crystal; case; method; bond length from Cr to the ligand's ring N [Å]; bond length from Cr to hydroxide [Å]; shortest bond length from Cr to water [Å]; longest bond length from Cr to water [Å]
[Cr(C₃H₄N₂)(OH)(H₂O)₄]²⁺ complex in water; "octahedral, quartet, ligand bound by 1 ring N, protonated at ring N; ligand, in any protonation state: imidazole"; B3LYP-D4/C-PCM with no outer waters; 2.023; 1.860; 2.029; 2.085